## threefold-coordinated Ge with two Si and one Ge neighbours and an unpaired dangling bond, near SiO2 on relaxed Si0.75Ge0.25(001), 0.9 Å into the Si0.75Ge0.25 from interface 1, total charge 0, reaction: Ge• + H2 → Ge-H + H
LC-ωPBE + transition-state theory with a kT/h prefactor results
remark: one path at one site in one model; the released atom ends up bonded, not free; an end point may not be fully relaxed; the same calculation in HSE06 missed its lab check
lg(k_f/s⁻¹), ZPE-corrected, at 125 °C: -3.5
lg(k_f/s⁻¹), ZPE-corrected, at 400 °C: 3.5
decadic logarithm of the ZPVE-corrected rate constant of the reverse reaction in s⁻¹ at 125 °C: 7.2
decadic logarithm of the ZPVE-corrected rate constant of the reverse reaction in s⁻¹ at 400 °C: 9.8